DFT results

Q: What does HSE06 give for PtSnTe4 (P2/m)?
A: The computed electronic band gap Eg with SOC included is 0.00 eV.

Task: estimate the r2SCAN+rVV10 result for PuCdSb2 (P4/nmm, #129).
Answer: computed electronic band gap Eg with SOC included 0.00 eV

Task: estimate the r2SCAN+rVV10 result for Cs3PtP2 (C2/c, #15).
Answer: computed electronic band gap Eg with SOC included 0.00 eV

Task: estimate the r²SCAN result for La4Ni3Ir (Pmm2, #25).
Answer: computed electronic band gap Eg with SOC included 0.00 eV

Q: What does HSE06 give for CaHfPt2As2 (P63/mmc)?
A: The computed electronic band gap Eg with SOC included is 0.00 eV.

Q: What does r²SCAN give for UHf3N4 (R-3m, #166)?
A: The computed electronic band gap Eg with SOC included is 0.00 eV.

Q: What does HSE06 give for AcRePO (P4/nmm, #129)?
A: The computed electronic band gap Eg with SOC included is 0.00 eV.

Task: estimate the r2SCAN+rVV10 result for Na3ReBr2Cl6 (C2/m, #12).
Answer: computed electronic band gap Eg with SOC included 0.00 eV

Task: estimate the r2SCAN+rVV10 result for Ce4N2Te2Se (C2/m, #12).
Answer: computed electronic band gap Eg with SOC included 0.00 eV

Q: What does r²SCAN give for TaFe4Zn (F-43m)?
A: The computed electronic band gap Eg with SOC included is 0.00 eV.

Task: estimate the r²SCAN result for Ba2Ir2GaSn3 (Cm, #8).
Answer: computed electronic band gap Eg with SOC included 0.00 eV

Task: estimate the r²SCAN result for PuPdPb (P63/mmc, #194).
Answer: computed electronic band gap Eg with SOC included 0.00 eV

Task: estimate the r2SCAN+U result for TlFeOsO6 (P312, #149).
Answer: computed electronic band gap Eg with SOC included 0.00 eV

Q: What does r²SCAN give for Hf3Al (Pm-3m, #221)?
A: The computed electronic band gap Eg with SOC included is 0.00 eV.

Q: What does r2SCAN+rVV10 give for Rb4Y3UTe8 (R-3m, #166)?
A: The computed electronic band gap Eg with SOC included is 0.22 eV.

Task: estimate the r²SCAN result for RhIrGe2 (P21/m, #11).
Answer: computed electronic band gap Eg with SOC included 0.00 eV

Q: What does r2SCAN+rVV10 give for IrNb3S8 (C2/c, #15)?
A: The computed electronic band gap Eg with SOC included is 0.00 eV.

Q: What does r²SCAN give for La2Pt3AuZn4 (P-4m2, #115)?
A: The computed electronic band gap Eg with SOC included is 0.00 eV.

Q: What does r²SCAN give for Ta7Mo (C2/m, #12)?
A: The computed electronic band gap Eg with SOC included is 0.00 eV.

Q: What does r²SCAN give for ScCr2HfS6 (R3, #146)?
A: The computed electronic band gap Eg with SOC included is 0.00 eV.

Task: estimate the r²SCAN result for ScPd2Sb (Fm-3m, #225).
Answer: computed electronic band gap Eg with SOC included 0.00 eV

Task: estimate the r²SCAN result for Na5Tl2O5 (C2/m, #12).
Answer: computed electronic band gap Eg with SOC included 0.00 eV

Q: What does r2SCAN+rVV10 give for Cs2AgCmI6 (Fm-3m, #225)?
A: The computed electronic band gap Eg with SOC included is 2.08 eV.

Q: What does r²SCAN give for Sr2Pt5Si4 (Fmmm, #69)?
A: The computed electronic band gap Eg with SOC included is 0.00 eV.